Calculations on an O vacancy in La3YO6 (R-3) (site 18f at 0.03 0.21 0.41) with r2SCAN with HSE06 band edges (remark: further charges may be stable) yield a number of unpaired electrons in the +2 charge state of 0.00, a number of unpaired electrons in the +1 charge state of 1 and a number of unpaired electrons in the 0 charge state of 0.00.
With r2SCAN+rVV10, we obtain for the (0001) facet of molybdenite (MoS2) (P6_3/mmc) (S termination above Mo) a work of cleavage of 24.0 meV/Å^2 and an azimuthally averaged tensile surface stress of 0.0 N/m.
With r2SCAN+rVV10 with HSE06 band edges, we obtain for Br on Se's site in Ca2SiSe4 (Pnma) (site 4c at 0.41 0.25 0.25) a number of unpaired electrons in the +1 charge state of 0.00, a number of unpaired electrons in the 0 charge state of 1 and a number of unpaired electrons in the -1 charge state of 0.00.
With r2SCAN+rVV10 with HSE06 band edges, we obtain for O on S's site in HfS2 (R-3m) (site 6c at 0 0 0.21, in the growth that favours it most) a formation energy at the VBM for charge state 0 of 0.56 eV.